Q: What does GGA-PBEsol give for ZrAlFe4 in Pmma, No. 51 (periodic 2/2 multilayer)?
A: The mean distance from Al to its 16 nearest neighbours is 2.809 Å.